Simulation summary

| formula | symmetry | system | method | remark | result |
|---|---|---|---|---|---|
| breakup of surface-bound I2 into 2 adsorbed I on Al3Ti(110) terminated by Al | - | - | harmonic transition-state theory on optB88-vdW//rev-vdW-DF2 | the same calculation in rev-vdW-DF2 missed its lab check on barriers; no saddle, as the path falls straight to the products; a reactant or product has no intact minimum | log₁₀(k_−1/s⁻¹), reverse step, per site with θ = 1 for each reacting adsorbate, T = 300 °C 7.1 |
| gas-phase dissociation TiCl3(NHtBu)⁺ → TiCl3⁺ + NHtBu | - | - | ωB97M-V//ωB97X-D3(BJ) | not checked against measurements; the ion is at best metastable | dissociation energy (T = 0 K) 3.41 eV |
| Al3Sc | Pm-3m | free-standing 0.71 nm thick (111) film, 3 atomic layers, with 3.5 O atoms/nm² adsorbed in an ordered layer on the top face, 300 K, current along [1-21] | PBEsol on rescaled r²SCAN geometries | not checked against measurements | ballistic conductance per unit width at E − E_F = -0.2 eV 3.91 G₀/nm; ballistic conductance per unit width at E − E_F = -0.1 eV 3.93 G₀/nm; ballistic conductance per unit width at E − E_F = +0.1 eV 3.19 G₀/nm; ballistic conductance per unit width at E − E_F = +0.2 eV 3.31 G₀/nm |
| conversion of Si2H6* and Cl* to SiH3SiH2* and HCl* on the Si-terminated (210) facet of TiSi (unit cell with b < c < a) | - | - | harmonic transition-state theory on r²SCAN+rVV10//rev-vdW-DF2 | the same calculation in rev-vdW-DF2 missed its lab check on barriers; an adsorbate has partly split; the barrier may be too low, as DFT didn't follow the whole path; the barrier may be far too high, as the path may not begin at the reactant's lowest pose | log10 k_fwd (s⁻¹ per site, unit coverages) at 200 °C -9.9; log10 k_fwd (s⁻¹ per site, unit coverages) at 300 °C -5.7; log10 k_fwd (s⁻¹ per site, unit coverages) at 400 °C -2.8 |
| the gas-phase reaction SnCl4(PH3) → SnCl4 + PH3 | - | - | CCSD(T)//PBE0-D3(BJ) | not checked against measurements | bond dissociation enthalpy (BDE) at 298 K 4.2 kJ/mol |
| missing Se atom in an unsupported single layer of 2H-WSe2 under an in-plane biaxial tensile strain of 4% | - | - | rev-vdW-DF2 | not checked against measurements | formation energy for q = 0 with μ_Se = E(bulk Se) 3.35 eV; formation energy at q = 0 under tungsten-rich conditions 2.68 eV; formation energy at q = 0 under selenium-rich conditions 3.35 eV |
| SiH2Cl2 on Cl-covered, Si-terminated TiSi2(111) (C54 phase, Cl coverage 10.3 nm⁻²) | - | surface cell area 1.36 nm² | rev-vdW-DF2 | this method missed its lab check on clean surfaces; the surface itself rearranges; the layer rearranges into a lower form than its reference; an adsorbed state may be short-lived; the layer has a lower arrangement that the search missed; may include a further rebuilding of the surface; it binds differently on the clean surface | adsorption energy relative to that on the clean surface (positive = destabilized) 0.18 eV |
| alpha-gallium mononitride | - | interstitial O atom, charge state 0, defect concentration 1×10²⁰ cm⁻³, orientational average | HSE06 (partly with r²SCAN force constants) + T-matrix and Boltzmann transport | the same calculation in r2SCAN missed its lab check | LTC at 300 K with the defect modelled as massless and altering only the interatomic force constants 101 W/(m·K) |